According to SevenNet-0 (machine-learned potential), Fe3Pt [P63/mmc] has an incompressibility of 146 GPa.

At the DFT (PBEsol) level, W2Pd [P4/nmm] shows an incompressibility of 290 GPa.

At the N12 level, CN4Ta5 [P-6m2] shows an incompressibility of 359 GPa.

According to EAM (force field), CoCu3Ni [I4mm] has an incompressibility of 137 GPa.